Simulation summary

CoPt (space group R-3m), at 10 GPa
functional: PBEsol+DMFT
maximum long-time d-shell magnetic moment in the paramagnetic phase: 1.264 μ_B
maximum instantaneous local moment of a d shell: 1.773 μ_B
quasiparticle mass enhancement: 2.909

ilmenite-type TiNiO₃
functional: PBEsol+DMFT
remark: not the ground state
maximum long-time d-shell magnetic moment in the paramagnetic phase: 1.845 μ_B
maximum instantaneous local moment of a d shell: 1.892 μ_B